r2SCAN+rVV10 with HSE06 band edges run on BiSb3Te6 [R-3m, #166], antimony-on-bismuth antisite defect, at the defect's most favorable μ limit finished: formation energy ΔEf with the Fermi level at the center of the bandgap = -0.06 eV
r2SCAN+rVV10 run on MnSnS4 [P2/m] finished: magnetic moment = 0.00 μ_B/atom
r²SCAN run on NbPd9Cu2 [P4/mmm], neutral Nb vacancy, Nb-rich finished: E_form = 2.80 eV
r2SCAN with HSE06 band edges run on antiperovskite Mg3BiN, missing nitrogen atom, at the defect's most favorable μ limit (remark: further charges may be stable) finished: formation energy E_f of the defect with charge +3 for a Fermi level at the top of the valence band = 0.11 eV, formation energy E_f of the defect with charge +2 for a Fermi level at the top of the valence band = -0.80 eV, formation energy E_f of the defect with charge +1 for a Fermi level at the top of the valence band = -0.68 eV, formation energy E_f of the defect with charge 0 for a Fermi level at the top of the valence band = 0.58 eV
r²SCAN run on (10-12) ScTiSbO6 surface [P-31c, #163], top layer 2 O, then 2 O and TiSb, from the bulk band edges finished: valence band maximum below the vacuum level = 7.73 eV
r2SCAN+rVV10 run on (010) SrSnS2 surface [P21/c, #14], top layer SrSnS, then S, from the bulk band edges finished: valence band maximum below the vacuum level = 3.89 eV
HSE run on (210) Ba2MnUO6 surface [Fm-3m, #225], top layer O (out of MnUO4), then Ba2O (out of Ba2O2) and MnUO4, from the bulk band edges finished: conduction band minimum below the vacuum level = 1.88 eV
r²SCAN run on Sr3YRhO6 [R-3c, #167], neutral missing rhodium atom, rhodium-rich environment finished: E_form = 3.43 eV
HSE run on Sr3GaN3 [P63/m, #176], oxygen at the nitrogen position finished: (0/+1) thermodynamic transition level above the valence band edge = 1.41 eV, (0/+1) thermodynamic transition level below the conduction band edge = 0.02 eV
HSE run on (11-20) BaSr2MgSi2O8 surface [P-3m1, #164], top layer 2 O, then BaSr2MgSi2O4, from the bulk band edges finished: valence band maximum below the vacuum level = 7.18 eV
HSE run on Sr2GeO4 [Pna21, #33], carbon at the oxygen position, site at 0.14 0.33 0.61, multiplicity 4, Wyckoff letter a finished: (+3/+4) thermodynamic transition level above the valence band edge = 2.45 eV, (+3/+4) thermodynamic transition level below the conduction band edge = 3.02 eV, (-2/-1) thermodynamic transition level above the valence band edge = 3.98 eV, (-2/-1) thermodynamic transition level below the conduction band edge = 1.49 eV
r2SCAN with HSE06 band edges run on Ag2GaAlO4 [P-3m1], Ga on Ag's site (remark: further charges may be stable) finished: no. of unpaired e⁻ (charge +2) = 0.00, no. of unpaired e⁻ (charge +1) = 1, no. of unpaired e⁻ (charge 0) = 0.00